Calculated properties

Q: What does DFT (PBEsol) give for ZnScAlSe3Te (P1) (on the lattice of ZnGaAlSe3Te)?
A: The εs is 11.0.

Task: estimate the DFT (PBEsol) result for Sr2AgO2I (R-3m).
Answer: εs 7.9

Q: What does DFT (PBEsol) give for GaB4As3PSb (P1)?
A: The εs is 11.9.

Task: estimate the r2SCAN+D4 result for SrHOI (P6_3mc, #186).
Answer: εs 6.7

Q: What does DFT (PBEsol) give for Rb2ZrCl4Br2 (I4/m, #87)?
A: The εs is 7.4.

Task: estimate the r2SCAN meta-GGA result for Rb2InBiI6 (R-3) (remark: doubtful).
Answer: εs 20.7

Q: What does r2SCAN meta-GGA give for Zn2Al3InO8 (R-3m, #166)?
A: The εs is 9.7.

Task: estimate the r2SCAN meta-GGA result for Ba2ScO3F (P4/nmm, #129) (at the lattice parameters of Ba2YO3F).
Answer: εs 42.2

Task: estimate the DFT (PBEsol) result for NaGaO2 (I-42d) (-3% biaxial strain in the (100) plane, other dimensions held).
Answer: εs 6.9

Q: What does r2SCAN meta-GGA give for KBiS2 (P-3m1, #164)?
A: The εs is 47.6.

Q: What does r2SCAN meta-GGA give for PbCO2Cl (C2/m) (-2% biaxial strain in the (010) plane)?
A: The εs is 27.4.

Q: What does DFT (PBEsol) give for Zn3S2Te (Imm2, #44) (remark: doubtful)?
A: The εs is 10.3.

Task: estimate the r2SCAN meta-GGA result for CsMg4PAs2 (P4/mmm, #123) (under biaxial strain of -2% in the (100) plane).
Answer: εs 11.5

Task: estimate the r2SCAN meta-GGA result for AuAsO4 (C2/c, #15).
Answer: εs 5.9

Q: What does DFT (PBEsol) give for ScInW2O8 (P-3m1) (at 8 GPa)?
A: The εs is 11.2.

Q: What does DFT (PBEsol) give for Zn3AsBr3 (Pm) (remark: doubtful)?
A: The εs is 9.0.

Q: What does r2SCAN meta-GGA give for Cd2Mg3ZnS6 (P1)?
A: The εs is 7.5.

Q: What does r2SCAN meta-GGA give for Ba2CaO3 (C2/c, #15) (+3.6% [001]/[010] shear strain)?
A: The εs is 22.7.

Q: What does r2SCAN meta-GGA give for Sr2Ag2AsPO8 (Amm2, #38)?
A: The εs is 10.3.

Task: estimate the r2SCAN meta-GGA result for MgGa4O7 (C2/c, #15) (at 1.5 GPa).
Answer: εs 14.5

Task: estimate the DFT (PBEsol) result for CaTl2I4 (C2/m, #12) (at 1 GPa).
Answer: εs 12.6

Q: What does DFT (PBEsol) give for A-type Y2O3 (P-3m1, #164) (under biaxial strain of +0.8% in the (0001) plane)?
A: The εs is 19.9.
When unstrained Y2O3 (cubic, Ia-3) is measured, the static permittivity is 15.

Q: What does DFT (PBEsol) give for NaLi2BrI2 (I4/mmm) (at 2 GPa)?
A: The εs is 10.2.

Task: estimate the DFT (PBEsol) result for ZnAl2SnN4 (I-4, #82).
Answer: εs 10.2

Task: estimate the r2SCAN meta-GGA result for RbK2ScCl6 (R-3, #148) (ε_[11-20] = +1%, uniaxial).
Answer: εs 5.7

Task: estimate the DFT (PBEsol) result for MgBeGe2As4 (I-4, #82) (remark: doubtful).
Answer: εs 15.3

Q: What does DFT (PBEsol) give for Na2HfCl2Br4 (C2/m, #12)?
A: The εs is 8.2.

Task: estimate the r2SCAN+D3(BJ)-ATM result for beta-Ge3N4 (P63/m) (at 15 GPa).
Answer: εs 9.6
As measured, Ge3N4 (phase not stated) has a static permittivity of 6.5 (film).

Q: What does r2SCAN meta-GGA give for KPt2Se3 (R-3m, #166) (remark: doubtful)?
A: The εs is 11.4.

Q: What does DFT-LDA give for Cd2Zn2SSe3 (P3m1, #156) (remark: doubtful)?
A: The εs is 10.2.

Task: estimate the r2SCAN meta-GGA result for Ag4Zn2Si2Se3S5 (P1, #1) (ε_[100] = +3%, uniaxial).
Answer: εs 9.2

Task: estimate the DFT (PBEsol) result for Be2Zn2Se3S (Cm, #8).
Answer: εs 9.0